We ran LDA on r2SCAN+rVV10 geometries on a shorted capacitor of polar (Pca21) Hf0.5Zr0.5O2 (001) between O-ended RuO2(100) electrodes (8 cation planes thick, ordered alloy, rutile RuO2 strained to fit the film, abrupt single-domain model, polarization counted from cubic fluorite, with 1/2 H added for each outermost cation at its top interface, polarized toward the top interface) (remark: not checked against measurements; an electrode reconstructed; sensitive to spin; sensitive to spin in the reference capacitor; the reference film became distorted at an interface) and found that its top-contact Schottky barrier for electrons minus that of the stoichiometric contact is 0.12 eV.